Simulation summary

With r²SCAN with the gap of HSE06, with independent particles, we obtain for Sr2LaAl2NbO9 (space group P-3m1) a k_film(193 nm) of 1.12 and a refractive index n of the film at 193 nm of 2.22.